Computed values

CoKO2 [No. 129], +2% biaxial strain in the (001) plane; LDA (remark: not the ground state); computed VBM–CBM gap: 0.18 eV
orthorhombic NbKO3, +1.6% biaxial strain in the (010) plane, other dimensions held; DD-r²SCANH; computed VBM–CBM gap: 4.18 eV